According to HSE06, wurtzite MgSe (P63mc) (+0.75% uniaxial strain along [1-100]) has a calculated band gap of 3.6 eV. In the lab, unstrained MgSe (zinc blende, F-43m) shows a band gap of 4.05 eV (300 K).
According to r2SCAN, Au₂ScBO₄ (I-4) (in the Ag₂ScBO₄ lattice) has a calculated band gap of 0.0 eV.
According to SCAN, scheelite-type BaWO₄ (I4₁/a) (biaxial ε_∥ = -3%, (001) plane) has a calculated band gap of 5.2 eV.
According to HSEsol, Zr₃Ag₂PdAl₃ (P-62m) (in the Zr₃Rh₂PdAl₃ lattice) has a calculated band gap of 0.0 eV.